First-principles data

| crystal | space group | system | functional | remark | defect formation energy [eV] |
|---|---|---|---|---|---|
| gillardite (H6Cu3NiO6Cl2) | - | neutral Ni self-interstitial, 36-site supercell, all Δμ = 0 relative to the elemental phases | PBEsol | doubtful: the cells may be in different spin or electronic states, so their differences needn't come from the stated change | 1.14 |
| CoAl6Si2 | P31m | neutral Al vacancy (12-fold site), 27-atom cell, from the pure elements | PBEsol | - | 1.66 |
| Ga3P2As | Cc | neutral As-on-P antisite (site 1 of 2), 36-atom cell, from the pure elements | WC | doubtful: it includes the strain energy of another functional's geometry | 0.22 |
| Zn6Se5Te | P31m, trigonal | neutral Zn-site vacancy (site 2 of 3), 36-site supercell, all Δμ = 0 relative to the elemental phases | r2SCAN | - | 3.48 |